Computed values

Compound; Space group; Functional; Remark; Result
TiSnS₂; #194; r2SCAN; -; V/N 21.1 A^3/atom
Tb₃CuSnS₇; #173; r2SCAN shifted to the HSE06 gap; 4f levels left out; "computed absorption onset energy minus bandgap 0.22 eV; photon energy at which the direct absorption coefficient reaches 10 μm⁻¹ 3.20 eV; direct-transition absorption coefficient α(589 nm) 0.00 per μm; maximum theoretical PV efficiency for a 0.5-micrometer-thick absorber (direct absorption only) 7.2 %"